Simulation summary

r2SCAN+SOC run on tetragonal Ta₂WTiC₄ in I4̄m2, No. 119 finished: density of states within about 0.2 eV of the Fermi level = 0.340 states/eV per atom
GGA-PBEsol run on ScWCr4 in F-43m finished: formation energy = 0.0 eV per atom
DFT-LDA run on trigonal ZrTi₂Te₆ in P3̄1m, No. 162 finished: density of states within about 0.2 eV of the Fermi level = 0.496 states/eV per atom
r2SCAN+SOC run on hexagonal YbCuSb in P6₃/mmc, No. 194, Cu-site Ag, 1 out of 8 (remark: doubtful) finished: density of states within about 0.4 eV of the Fermi level = 3.505 states/eV per atom
GGA-PBEsol run on monoclinic Sc₃HfTiN₄ in C2/m, No. 12 finished: formation energy = -1.8 eV per atom
vdW-DF3-opt2 run on hexagonal Ba₄SrInAl₅ in P6̄m2, No. 187 finished: density of states within about 0.4 eV of the Fermi level = 0.669 states/eV per atom
vdW-DF3-opt2 run on tetragonal Y₅FeTe₄ in I4/m, No. 87 finished: density of states within about 0.4 eV of the Fermi level = 0.659 states/eV per atom
r²SCAN run on Sn2Si3 in Cm, In substituting for Sn (site 1 of 4), 1 in 12 finished: substitution energy = 0.2 eV
MACE-MPA-0 (machine-learned potential) run on monoclinic FeTa₂O₆ in C2/m, No. 12 finished: bulk modulus = 104 GPa
optB88-vdW run on Rh6PtGa in C2/m, neutral Ga-on-Rh antisite (next to 2 Ga, 2 Pt and 8 Rh), 32-atom cell, from the pure elements (remark: doubtful: it includes the strain energy of another functional's geometry) finished: formation energy = -0.7 eV
r²SCAN run on orthorhombic Fe₅AgPt₃Ni in Pmm2, No. 25 finished: density of states within about 0.4 eV of the Fermi level = 0.582 states/eV per atom, spin polarisation near the Fermi level = -53.70 %, largest spin moment on one atom = 3.133 μB
GGA-PBEsol run on orthorhombic AgHg₂InSe₄ in Ama2, No. 40 finished: volume = 28 Å³ per atom